trigonal MgPbSrH$_{6}$ (P3m1), sheared by +1.2% between the [0001] and [1$\bar{1}$00] axes; GGA-PBEsol; median energy of optical transitions: 4.008 eV; elastic strain energy: 0.166 meV per atom; tangential stress: 0.383 GPa
orthorhombic AlCsSe$_{2}$ (Immm), at a pressure of 8 GPa; revTPSS; median energy of optical transitions: 6.457 eV
orthorhombic AgSbO$_{2}$ (Pma2); r2SCAN+rVV10; median energy of optical transitions: 5.262 eV
BaGeAs2O8 (C2/m), +0.8% biaxial strain in the (001) plane; GGA-PBEsol; median energy of optical transitions: 9.406 eV; elastic strain energy: 0.750 meV per atom; mean biaxial stress (tension positive): 1.379 GPa
TlI-type SnS, under uniaxial strain of -1.6% in the [010] direction; LDA; median energy of optical transitions: 2.367 eV
trigonal Al$_{4}$In$_{2}$PSb$_{5}$ (P3m1), with the lattice vectors of In$_{2}$Ga$_{4}$PSb$_{5}$; r²SCAN; median energy of optical transitions: 3.796 eV
CaTiP2O8 (C2/m), ε_biax = +3.6% in the (100) plane; GGA-PBEsol; median energy of optical transitions: 7.805 eV; mean biaxial stress (tension positive): 5.992 GPa
orthorhombic Ca$_{2}$PN$_{3}$ (Cmce); GGA-PBEsol; median energy of optical transitions: 7.344 eV
monoclinic BiZnMgSbN$_{4}$ (Pc); mTASK; median energy of optical transitions: 5.847 eV
monoclinic AlWO$_{4}$ (C2/m); GGA-PBEsol (remark: doubtful: two programs disagree under PBEsol); median energy of optical transitions: 5.220 eV
tetragonal SrLi$_{2}$GeSe$_{4}$ (I$\bar{4}$2m), at a pressure of 1.5 GPa; GAM; median energy of optical transitions: 5.508 eV
monoclinic PbSn$_{3}$O$_{8}$ (Pm), -1% isotropic strain within the (001) plane; SCAN+rVV10; median energy of optical transitions: 7.800 eV
alpha-TeO2 (P41212); SCAN; median energy of optical transitions: 6.481 eV
orthorhombic ZnSiP$_{2}$ (Pna2$_{1}$), under uniaxial strain of +0.75% in the [100] direction; GGA-PBEsol; median energy of optical transitions: 4.277 eV; elastic strain energy: 0.448 meV per atom; uniaxial normal stress (compression negative): 1.092 GPa
LiNbCoAl (F-43m), -2.4% uniaxial strain along [110]; r²SCAN; median energy of optical transitions: 2.349 eV; elastic strain energy: 6.029 meV per atom; uniaxial normal stress (compression negative): -6.443 GPa
orthorhombic CSe$_{2}$ (Cmce); r2SCAN+rVV10; median energy of optical transitions: 3.570 eV
orthorhombic CdNa$_{2}$Br$_{4}$ (Cmmm); Hartree-Fock; median energy of optical transitions: 16.66 eV
tetragonal WV$_{2}$HfO$_{10}$ (P4), at a pressure of 10 GPa; GGA-PBEsol; median energy of optical transitions: 5.270 eV
monoclinic ZrHfO$_{6}$ (Pm); r2SCAN+D3(BJ); median energy of optical transitions: 9.559 eV
2H-WTe$_{2}$ (P6$_{3}$/mmc), at a pressure of 1 GPa; r2SCAN+rVV10; median energy of optical transitions: 3.626 eV
orthorhombic WInN$_{3}$ (Pmc2$_{1}$); SG4; median energy of optical transitions: 3.697 eV
orthorhombic CuBiBaTe$_{3}$ (Cmcm); GGA-PBEsol; median energy of optical transitions: 2.697 eV
rhombohedral Pb$_{3}$Cd$_{2}$S$_{3}$Se$_{2}$ (R$\bar{3}$m); r²SCAN; median energy of optical transitions: 3.573 eV
hexagonal N (P6$_{3}$/mmc), at a pressure of 1 GPa; rev-vdW-DF2; median energy of optical transitions: 10.79 eV
zircon VScO$_{4}$, under uniaxial strain of -2.4% in the [001] direction; GGA-PBEsol; median energy of optical transitions: 6.387 eV; elastic strain energy: 5.710 meV per atom; uniaxial normal stress (compression negative): -6.516 GPa
orthorhombic Ga$_{2}$Ca$_{2}$O$_{5}$ (Ima2), uniaxial ε_[010] = +2.4%, ε$_{⊥}$ = 0; r²SCAN; median energy of optical transitions: 9.415 eV; elastic strain energy: 4.957 meV per atom; uniaxial normal stress (compression negative): 5.694 GPa
rhombohedral Sb$_{2}$S$_{3}$ (R$\bar{3}$c); TM; median energy of optical transitions: 3.787 eV
orthorhombic GeS; HSE06+BSE; median energy of optical transitions: 4.194 eV
orthorhombic Al$_{2}$Ga$_{2}$ZnMgO$_{8}$ (Imm2); r2SCAN+D4; median energy of optical transitions: 12.05 eV
cubic GeSnO$_{3}$ (Pm$\bar{3}$m); mBJ; median energy of optical transitions: 5.527 eV
Al2TaNbO8 (P2); GGA-PBEsol; median energy of optical transitions: 8.064 eV
CsIF6 (R-3m); GGA-PBEsol; median energy of optical transitions: 7.902 eV